Calculated properties

Formula, Space group, System, Theory, Remark, Result
1T-HfSe2, "P-3m1, trigonal", -0.75% biaxial strain in the (0001) plane, r2SCAN+rVV10, -, "ΔE vs. the undeformed cell 1.427 meV/atom; average in-plane normal stress (+ tensile, − compressive) -1.155 GPa"
LiGaSSe, I212121, -3% biaxial strain in the (010) plane, SevenNet-0 (machine-learned potential), -, volume per atom 21.6 Å³/atom
Ru2GaAl, P4/mmm, -, DFT-PBEsol, -, volume per atom 13.3 Å³/atom
PdCuGa2, P4/mmm, on the lattice of PdCuAl2, DFT (r2SCAN), -, mean distance to the closest neighbouring atom 2.604 Å; average of the 8 shortest interatomic distances from the Ga site 2.604 Å
Sr6Se3TeS2, C2/m, -, DFT (r2SCAN), -, harmonic average of the effective mass of holes over crystal directions 0.502 mₑ
Mg2Pd2Sc, "C2/m, monoclinic", -, PET-MAD-S 1.6 (machine-learned potential), without LO-TO splitting, highest phonon wavenumber at q = 0 (without LO–TO splitting) 280 cm^-1
In2Ga2STeSe2, Pm, -, HSE06+D3(BJ), -, B_0 31 GPa
Na4AgCl5, R-3m, -, optPBE-vdW, -, minimum optical phonon frequency ω_min at the Γ point (imaginary modes negative) 45.36 cm^-1